Calculated properties

| formula | space group | system | functional | remark | result |
|---|---|---|---|---|---|
| amorphous In-Ga-Zn oxide (In:Ga:Zn = 3:1:1) | - | O atom (bonded to 1 In, 1 Ga and 2 Zn; 2.75 Å from the defect) at an O vacancy with one H 2.7 Å away (charge -1; as H on metal; the missing O was bonded to 2 In and 1 Ga; the metals nearest to the vacant site are In at 1.5 Å, Ga at 1.7 Å, In at 2.9 Å, Zn at 3.2 Å and In at 3.3 Å) | r2SCAN meta-GGA | not checked against measurements; a learned potential made the glass; metals trap two of the electrons, and in HSE06 such forms are almost never as stable as charge +1; includes a lasting rearrangement of the glass; without the cell's charged background, about 0.2 eV higher per unit of positive charge; with the core hole its sign may differ | ΔE_B(O 1s, initial state) with respect to the pristine-film O average 0.30 eV; change in the atom's initial-state O 1s binding energy on introducing the defect 0.10 eV |
| fluorinated α-Al2O3(0001) with 15.3 μ-F per nm², after adsorbing 4.4 HF/nm² | - | surface area of 1.37 nm² per cell | r²SCAN+rVV10 | a rebuilt layer, which a real surface needn't reach | back bonds broken per computational cell 11 |
| (101)-oriented alpha-cristobalite SiO2 with 4.9 Q3 Si-OH surface sites per nm² | - | band of the Si-O stretch of OH bonded to Si (2 modes per cell) at the reacting site before the step Hf-O-H* + SiH(NMe2)3 → Hf-O-SiH(NMe2)2* + HNMe2 (earlier: HfCl4 binds at O-H and loses Cl as HCl, then H2O replaces the grafted group's Cl with OH, releasing HCl (three times)), in-plane cell area of 1.6 nm² | DFT (PBEsol) | such values missed their lab check in r2SCAN+rVV10 | harmonic freq. (intensity-weighted avg.) 942 cm^-1 |
| clean In0.5Ga0.5As(110) surface | - | surface As atom (bonded to Ga and 2 In, and to Si of the adsorbate; 0.5 Å below the adsorbate-free surface's top heavy atom) beside reacted Si2Cl6 (split into Cl5Si2 (on As) and Cl (on Ga)), surface coverage 0.69 nm⁻² | r²SCAN ΔSCF on r²SCAN+rVV10 geometries | its lab check passed, but had no case like this; the alloy is an ordered stand-in; other products may be lower | As 3d5/2 CLS relative to the substrate component 0.46 eV; initial-state contribution to the As 3d5/2 core-level shift relative to the substrate peak 0.21 eV; core-hole screening contribution to the As 3d5/2 BE shift relative to the substrate signal 0.25 eV |
| monoclinic ZrO2 | P2_1/c | Ge–Al complex (Ge_Zr–Al_Zr), charge -1, atom: Ge with 5 O at 1.83 to 1.95 Å, part of the defect | PBEsol ΔSCF on r²SCAN geometries | such values missed their lab check | Ge 2p BE shift referenced to the germanium-on-zirconium defect with charge 0 -0.09 eV |
| a layer of atomic F on the stepped Ir(211) surface | - | 9.6 F atoms/nm² | BEEF-vdW on rescaled rev-vdW-DF2 geometries | the same calculation in rev-vdW-DF2 missed its lab check on pure metals | mean E_ads per F from HF(g) with release of ½ H2(g), negative for exothermic adsorption 0.10 eV |
| WC | P-6m2 | indium impurity atoms dissolved, Δμ_i ≤ 0 and vacancy E_f ≥ 0 as the only bounds on the rich limits, no limits from other compounds | optB86b-vdW on r²SCAN geometries | not checked against measurements | activation energy for interstitial diffusion at equilibrium under W-rich conditions, referenced to the most stable site 9.91 eV; activation energy for interstitial diffusion at equilibrium under C-rich conditions, referenced to the most stable site 10.40 eV |
| amorphous indium zinc oxide with an atomic In:Zn ratio of 2:1 | - | Zn atom (bonded to 4 O; 2.46 Å from the defect) at interstitial H (charge -1; as a hydroxyl; nearest metals Zn at 2.5 Å, Zn at 2.6 Å, In at 2.7 Å, In at 2.8 Å and In at 2.9 Å) | LAK on r²SCAN geometries | such values missed their lab check; a learned potential made the glass; metals trap two of the electrons, and in HSE06 such forms are almost never as stable as charge +1; includes a lasting rearrangement of the glass | nuclear quadrupole coupling constant C_Q of ⁶⁷Zn 19.0 MHz |
| Hf0.5Zr0.5O2 in the tetragonal P42/nmc phase with 3.12% magnesium and 3.12% tungsten substitution on the cation sublattice | - | σ = 0, single SQS configuration, Hf15Zr15MgWO64 | r²SCAN+rVV10 | - | average bond length of W 1.835 Å; average bond length of O 2.122 Å |
| Zn on Hf's site near the interface of amorphous HfO2 on amorphous InGa3Zn2O8 | - | 1.7 Å into the amorphous HfO2 from interface 1, at a site bonded to 6 O | HISS | one site in one model; a metastable level in HSE06; involves a charge at which the stack's own anions bond to each other; not converged with the cell's size; the same calculation in HSE06 missed its lab check | defect level (0/-1) above E_V of a-InGa3Zn2O8 3.15 eV |
| the reaction CH3CH2I* → C2H5* + I* on Ru(0001) precovered with 1.3 dmbd per nm² | - | 1.59 nm² cell, dmbd: 2,3-dimethylbutadiene | r²SCAN+rVV10//rev-vdW-DF2 | the same calculation in rev-vdW-DF2 missed its lab check on clean surfaces' barriers; further bonds break past the saddle | barrier height from the adsorbed reactant to the transition state 0.19 eV; reverse barrier referenced to the products adsorbed separately 1.90 eV |
| the reaction SiH2Cl2* → SiH2Cl* + Cl* on Si-terminated NbSi2(10-12) precovered with 13.7 Si per nm² | - | 1.53 nm² cell | r²SCAN+rVV10//rev-vdW-DF2 | the same calculation in rev-vdW-DF2 missed its lab check on clean surfaces' barriers; the surface itself rearranges; the layer has a lower arrangement that the search missed | reverse barrier referenced to the products adsorbed separately 1.77 eV |
| monoclinic HfO2 | - | interstitial As, charge state +3, free-carrier scattering neglected, defect concentration 1 × 10²⁰ cm⁻³, directionally averaged | HSE06 (partly with r²SCAN force constants) + T-matrix and Boltzmann transport | the same calculation in r2SCAN missed its lab check on dopants that give free carriers; the defect's scattering is probably a little low; the host's anharmonic force constants fit less well than usual | lattice contribution to the thermal conductivity at 200 K 13.4 W/(m·K); lattice contribution to the thermal conductivity at 400 K 7.53 W/(m·K); lattice contribution to the thermal conductivity at 600 K 5.45 W/(m·K) |
| amorphous 1:3:6 indium-gallium-zinc oxide | - | nearest metal to an H on metal at interstitial H (charge -1) | HSE06 ΔSCF on r²SCAN geometries | not checked against measurements; a learned potential made the glass; some sites include a lasting rearrangement of the glass; most sites probably have a lower form | 1σ of the Ga 2p CLS (N = 8 sites with Ga as that atom) 0.25 eV; 1σ of the Zn 2p CLS (N = 23 sites with Zn as that atom) 0.29 eV |
| the reaction (CH3)3CNH2* → CH3C(CH2)(CH3)NH2* + H* on Mo(110) precovered with 2.7 CH2CHCH2 per nm² | - | 1.12 nm² cell | optB88-vdW//rev-vdW-DF2 | the same calculation in rev-vdW-DF2 missed its lab check on clean surfaces' barriers | barrier height from the adsorbed reactant to the transition state 0.72 eV; transition-state destabilization relative to the clean surface, both energies referenced to the gas (positive = less stable) 0.35 eV |
| ScAl3 | Pm-3m | Cd diffusion by exchange with a vacancy, substitutional on the Al site, paired with V_Al | r2SCAN meta-GGA | not checked against measurements | vacancy–solute binding energy, positive for attraction 0.03 eV |